Compound & Theory & Remark & Δz of Zn above the outermost atomic plane (q = 0) [Å] & Bader charge on Zn (q = 0) [e] \\
\hline
Zn adatom on a freestanding 2H-WS$_{2}$ monolayer & hybrid DFT (HSE06) & such sites, shapes and spins missed their lab check & 3.56 & 0.03 \\